Relaxed structures from a DFT study of Cl on C's site in B4C (Cm)

They can include metastable forms and reference structures, such as a clean host or a free molecule. Learned potentials proposed many of the starting structures, and made any amorphous part.

A periodic cell (B96C23Cl, charge +3), relaxed in r2SCAN with forces of up to 0.28 eV/Å left:
120
Lattice="-4.8622 0 8.8409 -8.7521 -5.594 -0.0004 8.7521 -5.594 0.0004" pbc="T T T"
B 4.329 -8.389 0.004
B 4.332 -2.804 0.004
B 0.832 -9.751 0.515
B -3.569 -6.959 0.515
B 0.861 -7.047 0.52
B 5.212 -6.957 0.533
B -3.568 -4.232 0.516
B 5.218 -4.232 0.533
B 0.86 -4.141 0.519
B 0.835 -1.436 0.515
B -2.087 -7.505 1.346
B -6.407 -6.502 1.306
B -6.409 -4.688 1.303
B -2.088 -3.684 1.348
B -0.607 -10.278 1.431
B -2.022 -9.295 1.356
B -4.991 -7.472 1.445
B 3.768 -7.493 1.445
B -0.556 -6.51 1.435
B 2.35 -6.502 1.355
B -0.553 -4.676 1.431
B 2.351 -4.686 1.354
B -4.991 -3.715 1.445
B 3.773 -3.697 1.446
B -2.024 -1.894 1.355
B -0.607 -0.909 1.433
B -1.905 -5.578 1.999
B 0.9 -9.744 2.261
B -3.507 -6.963 2.31
B 0.928 -7.024 2.301
B 5.29 -6.969 2.286
B -3.507 -4.224 2.311
B 0.926 -4.163 2.302
B 5.295 -4.216 2.285
B 0.902 -1.444 2.262
B -7.034 -5.594 2.648
B -2.594 -8.389 2.807
B 1.822 -5.592 2.801
B -2.596 -2.794 2.808
B -4.391 -8.391 2.921
B -8.782 -5.594 2.907
B -4.392 -2.795 2.922
C -3.041 -5.592 2.973
B 0.046 -5.596 2.996
C 1.038 -8.395 3.11
C 5.431 -5.593 3.102
C 1.037 -2.794 3.109
B -0.304 -8.407 3.618
B 4.095 -5.592 3.592
B -0.304 -2.779 3.62
Cl -5.761 -5.589 3.985
C -1.646 -8.379 4.092
C 2.749 -5.592 4.092
C -1.647 -2.806 4.091
C -5.086 -8.431 4.414
B 1.898 -8.354 4.429
C -9.48 -5.592 4.396
B -2.467 -5.593 4.431
B 6.298 -5.594 4.422
C -5.087 -2.752 4.415
B 1.9 -2.833 4.427
C -0.705 -5.592 4.456
B -1.588 -1.44 4.949
B -1.589 -9.746 4.95
B -5.919 -7.117 5.022
B -1.58 -7.026 4.965
B 2.79 -6.936 4.964
B -1.581 -4.159 4.968
B 2.793 -4.249 4.963
B -5.917 -4.068 5.023
B -4.446 -9.317 5.787
B -4.416 -7.523 5.795
B -8.831 -6.494 5.763
B -0.075 -6.495 5.801
B -8.83 -4.697 5.762
B -0.075 -4.694 5.797
B -4.416 -3.666 5.798
B -4.446 -1.873 5.785
B -3.023 -10.284 5.858
B -7.411 -7.486 5.863
B 1.343 -7.471 5.874
B -3.032 -6.498 5.856
B -3.032 -4.687 5.854
B -7.412 -3.699 5.866
B 1.343 -3.713 5.874
B -3.024 -0.901 5.86
B -1.512 -9.763 6.697
B -5.88 -6.978 6.725
B -1.518 -7.017 6.707
B 2.859 -6.959 6.71
B -5.88 -4.208 6.725
B -1.516 -4.171 6.71
B 2.86 -4.227 6.708
B -1.511 -1.425 6.696
B -5.012 -8.404 7.229
B -9.398 -5.594 7.209
B -0.644 -5.594 7.238
B -5.011 -2.781 7.231
B -6.813 -8.396 7.336
B -11.187 -5.594 7.32
B -2.436 -5.595 7.33
B -6.812 -2.791 7.338
C -1.385 -8.393 7.523
C -5.76 -5.593 7.524
C 2.973 -5.593 7.533
C -1.382 -2.795 7.522
B -7.131 -5.595 7.934
B -2.729 -8.4 7.985
B 1.631 -5.593 8.01
B -2.726 -2.784 7.984
C -4.067 -8.391 8.511
C -8.449 -5.594 8.5
C 0.297 -5.593 8.528
C -4.064 -2.795 8.511
C -7.547 -8.385 8.812
C -11.922 -5.593 8.797
B -4.86 -5.595 8.812
C -3.164 -5.592 8.816
B 3.849 -5.595 8.84
C -7.55 -2.799 8.812

A periodic cell (B96C23Cl, charge +2, atomic moments summing to 0.6 μB), relaxed in r2SCAN with forces of up to 0.31 eV/Å left:
120
Lattice="-4.8622 0 8.8409 -8.7521 -5.594 -0.0004 8.7521 -5.594 0.0004" pbc="T T T"
B 4.324 -8.389 0.007
B 8.713 -5.595 0.001
B 4.332 -2.804 0.006
B 0.832 -9.752 0.516
B -3.584 -6.965 0.525
B 0.854 -7.045 0.531
B 5.211 -6.956 0.534
B -3.585 -4.229 0.523
B 5.212 -4.24 0.536
B 0.859 -4.141 0.529
B 0.836 -1.436 0.517
B -2.072 -7.509 1.336
B -6.407 -6.506 1.309
B -6.409 -4.687 1.306
B -2.079 -3.681 1.343
B -0.61 -10.279 1.431
B -2.032 -9.305 1.352
B -4.994 -7.485 1.449
B 3.771 -7.481 1.446
B -0.561 -6.524 1.415
B 2.366 -6.49 1.359
B -0.534 -4.658 1.427
B 2.37 -4.698 1.362
B -4.995 -3.706 1.449
B 3.775 -3.709 1.447
B -2.028 -1.891 1.353
B -0.609 -0.909 1.433
B -1.888 -5.535 1.945
B 0.898 -9.742 2.263
B -3.508 -6.964 2.302
B 0.94 -7.013 2.294
B 5.288 -6.967 2.284
B -3.511 -4.223 2.308
B 0.95 -4.168 2.296
B 5.292 -4.22 2.283
B 0.901 -1.445 2.264
B -7.036 -5.594 2.649
B -2.587 -8.391 2.794
B 1.824 -5.595 2.801
B -2.592 -2.792 2.8
B -4.386 -8.386 2.921
B -8.784 -5.594 2.907
C -3.035 -5.593 2.948
B -4.387 -2.798 2.924
B 0.008 -5.59 2.968
C 1.043 -8.391 3.108
C 5.434 -5.594 3.1
C 1.043 -2.794 3.11
B -0.302 -8.395 3.602
B 4.088 -5.593 3.56
B -0.301 -2.789 3.607
Cl -5.762 -5.589 3.987
C -1.642 -8.382 4.087
C 2.754 -5.593 4.095
C -1.642 -2.805 4.088
C -5.083 -8.429 4.418
B 1.898 -8.356 4.43
C -9.482 -5.593 4.398
B -2.47 -5.593 4.411
C -0.705 -5.593 4.448
B 6.292 -5.595 4.422
C -5.084 -2.754 4.419
B 1.902 -2.83 4.429
B -1.589 -9.747 4.948
B -1.587 -1.441 4.949
B -5.919 -7.116 5.032
B -1.58 -7.023 4.955
B 2.793 -6.937 4.963
B -1.581 -4.164 4.96
B 2.796 -4.249 4.962
B -5.918 -4.069 5.031
B -4.447 -9.315 5.79
B -4.419 -7.52 5.805
B -8.83 -6.494 5.768
B -3.031 -6.497 5.847
B -0.075 -6.494 5.797
B -8.83 -4.698 5.765
B -3.031 -4.69 5.846
B -0.075 -4.696 5.794
B -4.418 -3.67 5.806
B -4.446 -1.875 5.788
B -3.025 -10.284 5.857
B -7.412 -7.486 5.866
B 1.344 -7.471 5.871
B -7.412 -3.699 5.867
B 1.344 -3.714 5.871
B -3.025 -0.902 5.86
B -1.514 -9.763 6.695
B -5.889 -6.974 6.737
B -1.518 -7.017 6.7
B 2.858 -6.96 6.711
B -5.888 -4.212 6.735
B -1.517 -4.173 6.704
B 2.859 -4.226 6.709
B -1.512 -1.426 6.696
B -5.013 -8.403 7.234
B -9.397 -5.593 7.21
B -0.646 -5.596 7.232
B -5.012 -2.783 7.234
B -6.817 -8.397 7.338
B -11.187 -5.594 7.317
B -2.435 -5.596 7.324
B -6.815 -2.792 7.338
C -1.389 -8.392 7.52
C -5.779 -5.591 7.544
C 2.97 -5.593 7.536
C -1.385 -2.798 7.52
B -2.729 -8.392 7.992
B 1.628 -5.593 8.018
B -2.724 -2.792 7.991
B -7.124 -5.594 8.066
C -4.066 -8.391 8.516
C -8.483 -5.597 8.513
C 0.291 -5.597 8.524
C -4.062 -2.793 8.514
C -7.543 -8.39 8.816
C -11.921 -5.593 8.799
B -4.835 -5.591 8.804
C -3.159 -5.596 8.807
C -7.548 -2.803 8.814

A periodic cell (B252C62Cl, charge +3), relaxed in r2SCAN:
315
Lattice="1.4589 0 13.2618 -10.6971 -8.391 -4.4211 10.6971 -8.391 4.4211" pbc="T T T"
B -8.327 -9.299 -3.131
B -8.327 -7.483 -3.131
B -5.422 -9.764 -2.127
B -5.422 -7.017 -2.126
B -8.955 -8.391 -1.787
B -4.51 -11.19 -1.627
B -4.51 -5.591 -1.627
B -6.307 -11.193 -1.516
C -4.955 -8.391 -1.464
B -6.308 -5.589 -1.516
B -2.212 -11.222 -0.81
B -2.212 -5.559 -0.81
Cl -7.664 -8.39 -0.459
C -3.56 -11.182 -0.34
C -3.56 -5.601 -0.34
C -2.647 -13.985 -0.027
B 0.002 -11.186 0.005
B -4.38 -8.391 0
C -2.616 -8.391 0.025
B 0.002 -5.596 0.005
C -2.647 -2.797 -0.027
B 0.857 -15.338 0.496
B -3.508 -12.551 0.525
B 0.87 -12.623 0.522
B -3.494 -9.827 0.534
B 0.874 -9.753 0.528
B -3.494 -6.955 0.535
B 0.874 -7.029 0.528
B -3.508 -4.231 0.525
B 0.87 -4.16 0.522
B 0.857 -1.445 0.496
B -7.836 -9.92 0.593
B -7.836 -6.862 0.594
B -2.001 -14.882 1.338
B -1.997 -13.082 1.343
B 2.381 -12.086 1.343
B 2.384 -10.286 1.344
B 2.384 -6.496 1.344
B 2.381 -4.696 1.343
B -1.997 -3.7 1.343
B -2.001 -1.9 1.339
B -0.585 -15.87 1.416
B -0.573 -12.096 1.433
B -6.333 -10.321 1.369
B -0.568 -10.28 1.44
B -4.946 -9.298 1.422
B -1.986 -9.294 1.366
B -4.946 -7.484 1.422
B -1.986 -7.487 1.366
B -6.333 -6.46 1.369
B -0.567 -6.503 1.44
B -0.573 -4.687 1.434
B -0.585 -0.912 1.416
B 0.927 -15.336 2.245
B 0.927 -1.446 2.245
B -3.433 -12.563 2.274
B 0.944 -12.606 2.27
B 5.324 -12.562 2.272
B -7.796 -9.777 2.297
B -3.43 -9.815 2.278
B 0.947 -9.764 2.276
B 5.322 -9.814 2.271
B -7.796 -7.005 2.297
B -3.431 -6.967 2.278
B 0.948 -7.018 2.276
B 5.322 -6.968 2.271
B -3.433 -4.219 2.274
B 0.944 -4.176 2.27
B 5.324 -4.219 2.271
B -2.558 -13.984 2.789
B 1.822 -11.186 2.791
B -2.555 -8.391 2.803
B 6.196 -8.391 2.79
B 1.822 -5.597 2.791
B -2.558 -2.798 2.789
B 0.025 -11.187 2.906
B -4.354 -8.391 2.901
B 4.399 -8.391 2.904
B 0.025 -5.596 2.906
C 1.071 -13.987 3.092
C -3.303 -11.188 3.098
C 5.453 -11.193 3.095
C -7.68 -8.391 3.085
C 1.073 -8.391 3.099
C -3.303 -5.594 3.098
C 5.453 -5.588 3.095
C 1.071 -2.795 3.092
B -0.278 -13.971 3.57
B -4.64 -11.199 3.587
B 4.11 -11.163 3.571
B -9.022 -8.391 3.586
B -0.269 -8.391 3.578
B 8.473 -8.391 3.564
B -4.64 -5.582 3.587
B 4.11 -5.618 3.571
B -0.279 -2.811 3.57
C -1.61 -13.983 4.081
C -5.982 -11.196 4.086
C 2.772 -11.178 4.08
C -1.608 -8.391 4.088
C 7.141 -8.391 4.081
C -5.982 -5.587 4.085
C 2.772 -5.604 4.08
C -1.61 -2.8 4.081
B 1.921 -13.945 4.415
C 3.694 -13.941 4.404
B -2.433 -11.187 4.417
C -0.699 -11.185 4.396
B 6.319 -11.186 4.419
B -6.807 -8.391 4.412
C -5.078 -8.391 4.387
B 1.941 -8.391 4.419
C 3.676 -8.391 4.396
B -2.433 -5.596 4.418
C -0.7 -5.597 4.396
B 6.319 -5.596 4.419
B 1.922 -2.837 4.415
C 3.694 -2.841 4.404
B -1.562 -12.622 4.944
B 2.819 -12.522 4.946
B -5.938 -9.831 4.937
B -1.56 -9.751 4.942
B 2.817 -9.821 4.944
B 7.19 -9.749 4.943
B -5.938 -6.952 4.937
B -1.56 -7.032 4.942
B 2.817 -6.961 4.945
B 7.19 -7.033 4.943
B 2.819 -4.26 4.946
B -1.562 -4.161 4.944
B -0.045 -15.883 5.755
B 4.334 -13.057 5.776
B -0.055 -12.082 5.766
B -3.007 -10.277 5.849
B -0.05 -10.284 5.764
B -7.385 -9.302 5.84
B -4.432 -9.291 5.756
B 4.327 -9.29 5.764
B -7.385 -7.48 5.84
B -4.432 -7.491 5.756
B 4.327 -7.492 5.765
B -3.007 -6.506 5.849
B -0.05 -6.498 5.763
B -0.056 -4.699 5.766
B 4.334 -3.725 5.775
B -0.044 -0.898 5.755
B 1.37 -14.883 5.856
B 1.369 -13.061 5.857
B -3.007 -12.097 5.851
B 5.752 -12.085 5.857
B 5.749 -10.276 5.853
B 1.372 -9.299 5.852
B 1.372 -7.483 5.853
B 5.749 -6.507 5.853
B -3.007 -4.686 5.851
B 5.752 -4.697 5.857
B 1.369 -3.721 5.856
B 1.369 -1.9 5.856
B -1.489 -12.611 6.692
B 2.889 -12.551 6.697
B -5.869 -9.815 6.684
B -1.491 -9.768 6.689
B 2.89 -9.812 6.692
B 7.266 -9.764 6.693
B -5.869 -6.966 6.683
B -1.49 -7.014 6.689
B 2.89 -6.97 6.693
B 7.266 -7.018 6.693
B -1.49 -4.17 6.691
B 2.889 -4.231 6.697
B 3.772 -13.966 7.224
B -0.617 -11.186 7.209
B -5.005 -8.391 7.197
B 3.768 -8.391 7.213
B -0.617 -5.595 7.209
B 3.773 -2.816 7.224
B 1.967 -13.975 7.33
B -2.412 -11.188 7.315
B 6.344 -11.185 7.326
B -6.796 -8.391 7.302
B 1.972 -8.391 7.315
B 10.692 -8.391 7.31
B -2.412 -5.594 7.315
B 6.344 -5.598 7.326
B 1.967 -2.807 7.33
C -1.356 -13.984 7.513
C -5.739 -11.187 7.512
C 3.019 -11.182 7.523
C -1.357 -8.39 7.524
C 7.397 -8.391 7.517
C -5.739 -5.594 7.512
C 3.019 -5.599 7.523
C -1.356 -2.797 7.514
B -2.728 -8.391 7.908
B 1.676 -11.191 7.988
B 6.053 -8.391 7.994
B 1.676 -5.589 7.987
C 0.334 -11.188 8.5
C -4.046 -8.391 8.485
C 4.714 -8.391 8.502
C 0.335 -5.593 8.499
B -0.492 -13.985 8.836
C 1.243 -13.981 8.814
B -4.88 -11.195 8.832
C -3.141 -11.183 8.798
B 3.89 -11.185 8.843
C 5.622 -11.185 8.817
C -7.52 -8.391 8.785
B -0.452 -8.391 8.799
C 1.246 -8.391 8.809
B 8.265 -8.391 8.836
C 10 -8.391 8.809
B -4.88 -5.587 8.832
C -3.141 -5.599 8.798
B 3.89 -5.597 8.842
C 5.622 -5.597 8.817
B -0.492 -2.797 8.836
C 1.242 -2.801 8.814
B -4.027 -9.756 9.342
B -4.027 -7.026 9.341
B 0.382 -15.42 9.362
B -3.989 -12.624 9.356
B 0.385 -12.551 9.364
B 4.762 -12.618 9.368
B 0.404 -9.844 9.352
B 9.14 -9.829 9.361
B 4.764 -9.748 9.366
B 4.764 -7.034 9.366
B 9.14 -6.953 9.361
B 0.406 -6.937 9.351
B -3.989 -4.159 9.356
B 0.385 -4.231 9.364
B 4.762 -4.164 9.368
B 0.382 -1.362 9.362
B 1.891 -14.882 10.179
B 1.895 -13.081 10.183
B -2.475 -12.094 10.184
B 6.27 -12.086 10.185
B -2.545 -10.306 10.172
B 6.273 -10.286 10.186
B 1.896 -9.3 10.187
B 1.896 -7.481 10.187
B -2.545 -6.476 10.173
B 6.273 -6.496 10.186
B -2.475 -4.688 10.184
B 6.27 -4.696 10.186
B 1.895 -3.7 10.183
B 1.891 -1.899 10.18
B -1.062 -14.892 10.27
B -1.056 -13.076 10.27
B 3.316 -12.094 10.274
B -5.449 -10.272 10.272
B 3.321 -10.281 10.275
B -1.011 -9.31 10.26
B 7.698 -9.3 10.271
B -1.008 -7.471 10.26
B 7.698 -7.482 10.271
B -5.449 -6.51 10.272
B 3.322 -6.502 10.275
B 3.316 -4.688 10.274
B -1.055 -3.706 10.27
B -1.062 -1.89 10.27
B -2.345 -8.381 10.84
B 0.455 -15.405 11.108
B 0.456 -12.562 11.112
B 4.833 -12.606 11.113
B 0.473 -9.826 11.135
B 4.836 -9.763 11.117
B 9.217 -9.815 11.109
B 0.474 -6.955 11.135
B 4.836 -7.019 11.117
B 9.217 -6.967 11.109
B 0.456 -4.219 11.112
B 4.833 -4.176 11.114
B 0.455 -1.377 11.108
B 1.329 -13.982 11.626
B 5.71 -11.187 11.632
B 1.365 -8.39 11.634
B 10.093 -8.391 11.624
B 5.71 -5.595 11.632
B 1.329 -2.8 11.626
B -0.467 -13.985 11.743
B 3.913 -11.186 11.748
B 8.295 -8.391 11.742
B 3.913 -5.597 11.748
B -0.467 -2.797 11.743
B -0.413 -8.391 11.823
C 0.582 -11.189 11.947
C 4.97 -8.391 11.941
C 0.582 -5.592 11.947
B 3.61 -13.971 12.394
B 7.997 -11.178 12.408
B 3.635 -8.391 12.431
B 7.997 -5.604 12.408
B 3.61 -2.811 12.394
C 2.276 -13.978 12.913
C 6.661 -11.191 12.922
C 2.288 -8.391 12.926
C 11.033 -8.391 12.92
C 6.661 -5.591 12.922
C 2.276 -2.804 12.913
C 3.192 -11.188 13.237
C 7.571 -8.391 13.235
C 3.192 -5.594 13.238
B 5.84 -8.391 13.26
B 6.709 -9.828 13.785
B 6.709 -6.955 13.785
B 8.217 -9.291 14.604
B 8.217 -7.491 14.604
B 5.258 -13.078 14.694
B 5.265 -9.299 14.692
B 5.265 -7.483 14.692
B 5.258 -3.704 14.694
C 11.275 -8.391 16.349
B 12.142 -8.391 17.664

A periodic cell (B252C62Cl, charge +2, atomic moments summing to 0.6 μB), relaxed in r2SCAN with forces of up to 0.23 eV/Å left:
315
Lattice="1.4589 0 13.2618 -10.6971 -8.391 -4.4211 10.6971 -8.391 4.4211" pbc="T T T"
B -8.325 -9.302 -3.126
B -8.326 -7.482 -3.127
B -5.421 -9.764 -2.13
B -5.429 -7.017 -2.122
B -8.952 -8.391 -1.783
B -4.503 -11.19 -1.638
B -4.509 -5.586 -1.629
B -6.303 -11.19 -1.514
C -4.955 -8.391 -1.48
B -6.305 -5.589 -1.511
B -2.213 -11.204 -0.827
B -2.21 -5.572 -0.821
Cl -7.659 -8.39 -0.456
C -3.558 -11.183 -0.343
C -3.556 -5.599 -0.342
C -2.647 -13.984 -0.025
B -0.001 -11.185 0.005
B -4.385 -8.39 -0.016
C -2.617 -8.389 0.02
B 0.002 -5.595 0.008
C -2.646 -2.797 -0.024
B 0.857 -15.338 0.5
B 0.869 -12.62 0.525
B -3.507 -12.547 0.525
B -3.494 -9.822 0.528
B 0.874 -9.751 0.53
B -3.495 -6.959 0.53
B 0.873 -7.031 0.531
B -3.506 -4.233 0.526
B 0.871 -4.161 0.527
B 0.857 -1.445 0.501
B -7.834 -9.919 0.597
B -7.834 -6.862 0.597
B -2 -14.881 1.341
B -1.997 -13.081 1.345
B 2.38 -12.083 1.346
B 2.382 -10.285 1.348
B 2.382 -6.498 1.348
B 2.381 -4.699 1.347
B -1.996 -3.7 1.345
B -2.001 -1.9 1.342
B -0.585 -15.87 1.421
B -0.573 -12.094 1.435
B -6.333 -10.321 1.372
B -0.57 -10.278 1.441
B -4.946 -9.296 1.418
B -1.988 -9.292 1.365
B -4.947 -7.485 1.419
B -1.988 -7.489 1.365
B -6.333 -6.46 1.372
B -0.569 -6.503 1.442
B -0.573 -4.687 1.437
B -0.584 -0.912 1.421
B 0.928 -15.336 2.249
B 0.927 -1.446 2.25
B -3.432 -12.562 2.275
B 0.944 -12.604 2.272
B 5.317 -12.558 2.274
B -7.796 -9.775 2.3
B -3.431 -9.813 2.275
B 0.945 -9.763 2.278
B 5.322 -9.813 2.273
B -7.796 -7.005 2.3
B -3.432 -6.968 2.277
B 0.945 -7.018 2.279
B 5.322 -6.969 2.273
B -3.432 -4.219 2.276
B 0.944 -4.177 2.273
B 5.318 -4.224 2.273
B -2.557 -13.983 2.791
B 1.82 -11.184 2.794
B -2.558 -8.391 2.804
B 6.195 -8.391 2.792
B 1.821 -5.598 2.794
B -2.557 -2.798 2.791
B 0.023 -11.185 2.91
B -4.356 -8.391 2.9
B 4.399 -8.392 2.905
B 0.024 -5.596 2.91
C 1.072 -13.986 3.095
C -3.302 -11.187 3.1
C 5.453 -11.188 3.1
C -7.681 -8.39 3.09
C 1.07 -8.391 3.103
C -3.302 -5.594 3.1
C 5.453 -5.594 3.1
C 1.072 -2.795 3.096
B -0.277 -13.967 3.572
B -4.638 -11.195 3.59
B 4.109 -11.165 3.57
B -9.021 -8.39 3.595
B -0.273 -8.391 3.582
B 8.473 -8.39 3.566
B -4.639 -5.587 3.59
B 4.109 -5.613 3.569
B -0.277 -2.814 3.573
C -1.609 -13.982 4.083
C -5.981 -11.195 4.088
C 2.771 -11.179 4.082
C -1.611 -8.391 4.091
C 7.142 -8.391 4.083
C -5.981 -5.587 4.088
C 2.772 -5.603 4.082
C -1.609 -2.8 4.083
B 1.923 -13.945 4.418
C 3.695 -13.939 4.407
B -2.433 -11.185 4.422
C -0.7 -11.183 4.402
B 6.321 -11.186 4.421
B -6.807 -8.391 4.417
C -5.078 -8.391 4.389
B 1.94 -8.391 4.422
C 3.676 -8.391 4.397
B -2.433 -5.596 4.422
C -0.7 -5.598 4.401
B 6.32 -5.595 4.422
B 1.924 -2.836 4.418
C 3.697 -2.841 4.406
B -1.561 -12.619 4.948
B -5.938 -9.829 4.941
B 2.816 -9.821 4.946
B 7.192 -9.749 4.945
B -5.938 -6.953 4.941
B -1.562 -7.033 4.95
B 2.817 -6.96 4.947
B 7.191 -7.032 4.945
B 2.82 -4.259 4.95
B -1.562 -4.162 4.947
B 2.819 -12.522 4.951
B -1.563 -9.748 4.951
B -0.044 -15.883 5.759
B 4.333 -13.057 5.779
B -0.055 -12.08 5.77
B -0.053 -10.28 5.773
B -7.386 -9.301 5.843
B -4.431 -9.291 5.762
B 4.328 -9.29 5.766
B -7.386 -7.481 5.843
B -4.431 -7.492 5.761
B 4.328 -7.492 5.766
B -0.053 -6.5 5.771
B -0.056 -4.701 5.77
B 4.334 -3.724 5.778
B -0.043 -0.898 5.759
B 1.371 -14.883 5.859
B 1.369 -13.06 5.861
B -3.005 -12.096 5.853
B 5.754 -12.085 5.859
B -3.008 -10.277 5.854
B 5.75 -10.275 5.855
B 1.373 -9.298 5.855
B 1.373 -7.483 5.855
B -3.008 -6.505 5.853
B 5.751 -6.506 5.855
B -3.006 -4.686 5.853
B 5.753 -4.696 5.859
B 1.37 -3.721 5.86
B 1.371 -1.899 5.859
B -1.489 -12.609 6.696
B 2.888 -12.55 6.702
B -5.871 -9.815 6.686
B -1.497 -9.763 6.701
B 2.891 -9.811 6.694
B 7.267 -9.764 6.696
B -5.871 -6.967 6.686
B -1.496 -7.017 6.699
B 2.891 -6.971 6.695
B 7.267 -7.017 6.695
B -1.49 -4.171 6.696
B 2.889 -4.231 6.701
B 3.772 -13.967 7.227
B -0.617 -11.184 7.216
B -5.004 -8.392 7.201
B 3.77 -8.391 7.213
B -0.617 -5.596 7.214
B 3.773 -2.815 7.227
B 1.967 -13.975 7.334
B -2.414 -11.188 7.321
B 6.346 -11.185 7.328
B -6.797 -8.391 7.304
B 1.975 -8.392 7.319
B 10.694 -8.391 7.314
B -2.414 -5.596 7.319
B 6.346 -5.597 7.328
B 1.967 -2.807 7.334
C -1.357 -13.985 7.518
C -5.74 -11.188 7.514
C 3.017 -11.181 7.526
C -1.376 -8.387 7.541
C 7.4 -8.39 7.52
C -5.742 -5.593 7.513
C 3.02 -5.6 7.526
C -1.356 -2.796 7.518
B 1.675 -11.184 7.999
B -2.722 -8.393 8.032
B 6.056 -8.39 7.996
B 1.677 -5.594 7.997
C 0.335 -11.188 8.506
C -4.078 -8.395 8.501
C 4.717 -8.391 8.503
C 0.336 -5.59 8.503
B -0.492 -13.985 8.84
C 1.242 -13.98 8.819
B -4.88 -11.196 8.838
C -3.137 -11.189 8.807
B 3.89 -11.184 8.845
C 5.623 -11.185 8.819
C -7.52 -8.392 8.789
B -0.431 -8.386 8.793
C 1.25 -8.395 8.804
B 8.267 -8.391 8.84
C 10.002 -8.391 8.812
B -4.886 -5.586 8.838
C -3.141 -5.605 8.804
B 3.891 -5.597 8.845
C 5.624 -5.596 8.819
B -0.491 -2.797 8.84
C 1.243 -2.8 8.819
B 0.382 -15.418 9.367
B -3.997 -12.634 9.364
B 4.762 -12.619 9.37
B 0.383 -12.549 9.368
B -4.038 -9.764 9.355
B 0.395 -9.839 9.364
B 9.142 -9.83 9.364
B 4.766 -9.749 9.367
B -4.043 -7.025 9.351
B 4.767 -7.033 9.367
B 9.142 -6.952 9.364
B 0.404 -6.938 9.359
B -3.99 -4.157 9.362
B 0.385 -4.231 9.368
B 4.764 -4.163 9.371
B 0.383 -1.363 9.367
B 1.891 -14.881 10.183
B 1.893 -13.08 10.186
B -2.488 -12.108 10.181
B 6.271 -12.086 10.187
B -2.527 -10.311 10.165
B 6.275 -10.287 10.188
B -1.024 -9.321 10.244
B 1.909 -9.289 10.192
B 1.913 -7.489 10.196
B -2.537 -6.472 10.175
B 6.276 -6.495 10.187
B -2.48 -4.681 10.189
B 6.272 -4.695 10.188
B 1.896 -3.7 10.186
B 1.892 -1.899 10.183
B -1.061 -14.893 10.274
B -1.06 -13.078 10.273
B 3.317 -12.093 10.276
B -5.452 -10.286 10.28
B 3.324 -10.278 10.278
B 7.7 -9.3 10.273
B -0.983 -7.455 10.266
B 7.7 -7.482 10.273
B -5.452 -6.502 10.277
B 3.327 -6.503 10.278
B 3.319 -4.688 10.277
B -1.057 -3.704 10.274
B -1.061 -1.889 10.275
B -2.347 -8.304 10.78
B 0.456 -15.404 11.113
B 0.455 -12.559 11.115
B 4.832 -12.606 11.115
B 0.478 -9.81 11.131
B 4.84 -9.763 11.117
B 9.218 -9.815 11.113
B 0.497 -6.959 11.133
B 4.841 -7.019 11.117
B 9.218 -6.966 11.113
B 0.458 -4.219 11.116
B 4.834 -4.176 11.116
B 0.456 -1.376 11.113
B 1.329 -13.98 11.629
B 5.712 -11.187 11.634
B 1.371 -8.393 11.633
B 10.095 -8.39 11.629
B 5.711 -5.596 11.633
B 1.331 -2.8 11.629
B -0.466 -13.983 11.745
B 3.914 -11.184 11.749
B 8.295 -8.391 11.745
B 3.915 -5.598 11.749
B -0.465 -2.797 11.746
B -0.446 -8.383 11.799
C 0.585 -11.183 11.945
C 4.971 -8.391 11.941
C 0.589 -5.591 11.949
B 3.61 -13.969 12.398
B 7.998 -11.184 12.415
B 3.631 -8.39 12.422
B 7.996 -5.596 12.417
B 3.613 -2.812 12.402
C 2.275 -13.978 12.917
C 6.66 -11.191 12.924
C 2.292 -8.391 12.932
C 11.033 -8.391 12.926
C 6.657 -5.598 12.923
C 2.277 -2.804 12.918
C 3.191 -11.186 13.241
C 7.571 -8.392 13.237
C 3.192 -5.596 13.242
B 5.837 -8.392 13.262
B 6.708 -9.829 13.787
B 6.708 -6.957 13.787
B 8.216 -9.291 14.607
B 8.216 -7.491 14.606
B 5.258 -13.068 14.696
B 5.264 -9.3 14.695
B 5.264 -7.484 14.695
B 5.257 -3.715 14.696
C 11.277 -8.39 16.353
B 12.143 -8.391 17.669
